Calculated properties

RbAu5 (No. 191) by DFT-PBEsol -> density of states N(E) averaged over approximately EF ± 0.2 eV 0.216 states/eV per atom, free-carrier plasma energy averaged over all directions 5.081 eV, intraband plasma frequency ωp (E ∥ ab) 4.653 eV, intraband plasma energy for polarisation parallel to the c axis 5.844 eV, product of resistivity and electron mean free path, averaged over directions 19.27 10⁻¹⁶ Ω m², in-plane ρλ product 22.84 10⁻¹⁶ Ω m²
Sn2TeS2 (C2/m) by HSEsol -> theoretical VBM–CBM gap 0.00 eV
In2Si2S3O3 (No. 1), -2% uniaxial strain along [001] by hybrid DFT (HSE06) -> frequency of the lowest Γ-point optical mode (negative values denote imaginary frequencies) 58.37 1/cm
TaRuFeZn (No. 44) by HISS -> density of states N(E) averaged over approximately EF ± 0.4 eV 0.213 states/eV per atom, spin polarization ratio near the Fermi energy 6.52 %, maximum site-projected spin moment 2.422 μB
CsKNaAs (No. 164) by MACE-MPA-0 (machine-learned potential) -> elastic constant C44 5.97 GPa, Voigt-Reuss-Hill Poisson ratio ν_VRH 0.227, longitudinal wave speed cL in a polycrystal 2.480 km/s, vt (polycrystal) 1.474 km/s, Debye temperature derived from elastic moduli 144.1 K
Cu2Al2SeSTe2 (C2) by MACE-MPA-0+D3(BJ) (machine-learned potential) (remark: without LO-TO splitting) -> highest-frequency Γ mode without LO–TO splitting 370 1/cm
molybdenum trisulphide (No. 74), +2% biaxial strain in the (001) plane by DFT (r2SCAN) -> longest center-to-vertex distance in the Mo coordination polyhedron 2.415 angstrom, out-of-plane strain ε⊥ for the (001) orientation -2.528 %
Ce3Tl3Se2STe3 (No. 8) by PBEsol+SOC -> maximum site-projected spin moment 0.876 μB, highest atom-resolved orbital moment mL in absolute value 0.794 μB
Al4Nb7Mo (No. 139) by DFT-PBEsol -> frequency of the lowest Γ-point optical mode (negative values denote imaginary frequencies) 62.92 1/cm
Ti3Ta3Al2C4 (No. 164) by DFT (r2SCAN) -> e-ph resistivity at 300 K (I ∥ ab) 33.15 μΩ-cm, c-axis resistivity due to electron-phonon scattering at 300 K 148.8 μΩ-cm, electron-phonon coupling constant λ 0.428, conduction-electron mean free path at 300 K 8.259 nm
Cu3AuI4 (P-43m) by rSCAN -> mixing energy relative to CuI and AuI in the F-43m structure 6.249 meV atom⁻¹
Nb3IrPt2 (No. 123) by PET-OMat-S (machine-learned potential) -> volume per atom 16.4 Å^3/atom
ordered CdS0.6Te0.4 (No. 119), -1.5% uniaxial strain along [001] by PET-OMAD-S+D3(BJ) (machine-learned potential) -> volume per atom 27.2 Å^3/atom
Cs2HgSe (Fm-3m) by PET-MAD-S 1.6 (machine-learned potential) -> VRH shear modulus G 6.02 GPa, E_Hill 15.93 GPa, elastic constant C11 18.27 GPa, elastic constant C12 13.49 GPa, elastic constant C44 10.96 GPa, Voigt-Reuss-Hill Poisson ratio ν_VRH 0.324
Mn5Fe3 (No. 155) by DFT-PBEsol -> volume per atom 10.6 Å^3/atom
GaAl2BAs4 (No. 156) by DFT (r2SCAN) -> frequency of the lowest Γ-point optical mode (negative values denote imaginary frequencies) 57.79 1/cm
Zr3NiO (Cmcm), +2% biaxial strain in the (001) plane by HISS -> theoretical VBM–CBM gap 0.00 eV
VTaCSe2 (No. 156), +1.5% biaxial strain in the (11-20) plane by DFT (LDA) -> density of states N(E) averaged over approximately EF ± 0.2 eV 0.212 states/eV per atom, energy difference ΔE with respect to the unstrained lattice 3.711 meV atom⁻¹, direction-averaged in-plane stress σip (positive for tension) 2.518 GPa
InB4P5 (No. 160) by DFT-PBEsol -> volume per atom 13.6 Å^3/atom
Pb2Fe2OS2F2 (No. 139), at 4 GPa by DFT-PBEsol -> frequency of the lowest Γ-point optical mode (negative values denote imaginary frequencies) 53.82 1/cm
Ti3Cu2 (No. 139) by EAM (force field) (remark: without LO-TO splitting) -> highest-frequency Γ mode without LO–TO splitting 285 1/cm
CaHfP (No. 129) by OFR2 -> enthalpy of formation -0.91 eV atom⁻¹
TaNb2Mo2Rh (No. 107) by r²SCAN+SOC -> volume per atom 16.5 Å^3/atom
ordered MgMnSe0.5Te1.5 (No. 115) by PET-OMat-S (machine-learned potential) (remark: not the ground state) -> VRH shear modulus G 10.97 GPa, E_Hill 30.06 GPa, elastic constant C11 58.12 GPa, elastic constant C12 23.57 GPa, elastic constant C13 34.94 GPa, elastic constant C33 44.08 GPa